{"formula": "alpha-alumina", "case": "Cuᵢ-C(O) complex, in its lowest form at each charge", "xc": "DD-r²SCAN", "remark": "the spin is unsure; not checked against measurements", "transition level above valence band (+1/0) [eV]": 4.87, "pressure coefficient of the transition level's height above the valence band (+1/0) [meV/GPa]": 5, "pressure coefficient of the transition level's depth below the conduction band (+1/0) [meV/GPa]": 45}
{"formula": "alpha-quartz silica", "case": "S(O)-C(O) complex, in its lowest form at each charge", "xc": "DFT-HSE06", "remark": "not checked against measurements", "transition level above valence band (+1/0) [eV]": 3.53, "pressure coefficient of the transition level's height above the valence band (+1/0) [meV/GPa]": 55, "pressure coefficient of the transition level's depth below the conduction band (+1/0) [meV/GPa]": 51}
{"formula": "m-zirconia", "case": "point defect Zrᵢ, net spin 1 μB at charge +1 and 0 μB at charge 0", "xc": "HISS", "remark": "this method missed its lab check", "transition level above valence band (+1/0) [eV]": 5.39, "transition level below conduction band (+1/0) [eV]": 0.75}